First-principles data

With DFT (PBEsol), we obtain for a neutral Bi vacancy in MgIn2Bi in P4/mmm (32-atom cell) a D(E) averaged from about 0.4 eV below to about 0.4 eV above EF of 0.481 states/eV per atom.
With DFT (PBEsol), we obtain for the (11-20) surface plane of rubidium monoxide (Rb2O) in R-3m, no. 166 (6.3 Å thick film) a mean NN distance of 2.572 Å, a film thickness measured between the outermost atomic centers of 5.910 Å and a minimum interatomic distance of 2.525 Å.
With WC, we obtain for Mg4Ag4Bi3Sb in I4mm, no. 107 (remark: doubtful: it includes the strain energy of another functional's geometry) a mixing energy relative to MgAgBi and MgAgSb in the P4/nmm structure of 3.968 meV atom⁻¹.
With HSE06 hybrid DFT, we obtain for the (010) surface plane of IrSbAs in P2_1/c, no. 14 (9.5 Å thick film) a work function φ of 4.9 eV.
Calculations on a substitutional Ga impurity at the Sn site in HfZr2SnSe8 in P-3m1, no. 164 (1-in-4 replacement) with r2SCAN+rVV10 (remark: doubtful: the moment doesn't fit the electron count, so bands are partly filled on this k-mesh) yield a M_tot per cell of 0.780 μB and a largest on-site spin moment of 0.090 μB.
Calculations on Nb2Co7 in C2/m, no. 12 with DFT (PBEsol) yield a wavenumber of the lowest-lying optical phonon at the Brillouin zone centre (negative if imaginary) of 89.27 cm^-1.
With HSE06 hybrid DFT, we obtain for a two-dimensional crystal of WMo4S4Se6 (remark: doubtful) an EA of 4.0 eV.
Calculations on CoCuSn2 in P-3m1, no. 164 with r2SCAN meta-GGA yield an atomic volume of 18 Å³ per atom.
Calculations on the (110) surface plane of TaNbW2 in P4/mmm, no. 123 (11.3 Å thick film) with vdW-DF3-opt1 yield a work function φ of 4.8 eV.
Calculations on a substitutional Ge impurity at the Zn site in La3Pd4Zn4 in C2/m, no. 12 (1-in-12 replacement) with r2SCAN meta-GGA yield a D(E) averaged from about 0.4 eV below to about 0.4 eV above EF of 0.516 states/eV per atom.
Calculations on a film, in (100) orientation, of CaAuGa (~8 Å thick, indexed on the ordered crystal's axes, outermost Ca replaced by Sr) with r2SCAN meta-GGA yield a work function φ of 2.5 eV.
Calculations on a two-dimensional crystal of ZrS2Br2 with HISS yield an EA of 4.3 eV.
With DFT (PBEsol), we obtain for LaY2Ni4Zn2 in C2/m, no. 12 a lattice constant a of 9.642 Å, a lattice constant b of 4.112 Å and a cell parameter along the c axis of 8.066 Å.
With MS-PBEl, we obtain for a neutral Te vacancy (site 2 of 4) in HfZr2NbTe8 in P-1 (24-atom cell) a D(E) averaged from about 0.4 eV below to about 0.4 eV above EF of 0.432 states/eV per atom.
With DFT-LDA, we obtain for the (10-10) surface plane of Y3Co2 in P-3m1, no. 164 (11.9 Å thick film) a D(E) averaged from about 0.2 eV below to about 0.2 eV above EF of 0.804 states/eV per atom.
Calculations on CaScTiPt2 in I-4m2, no. 119 with SevenNet-0 (machine-learned potential) yield a K0 of 90 GPa.